DFT results

Within SCAN, MgGeO3 ilmenite (remark: doubtful: it includes the strain energy of another functional's geometry) is found to have a total-energy difference E − E_P4mm of -319.2 meV/atom. Within SevenNet-l3i5+D3(BJ) (machine-learned potential), cubic SrTiO3 (Pm-3m) is found to have a total-energy difference E − E_P4mm of 0.08 meV/atom.